* Co2PdSe4 [C2/m]: r2SCAN+SOC density of states within about 0.4 eV of the Fermi level 0.491 states/eV per atom, energy of mixing from Pd3Se4 and Co3Se4 in the C2/m structure 0.143 meV/atom
* SnSi8C [R3m], (11-20) slab, 7.5-Å-thick slab: SCAN+rVV10 (remark: doubtful: it includes the strain energy of another functional's geometry) surface energy 1.04 J/m2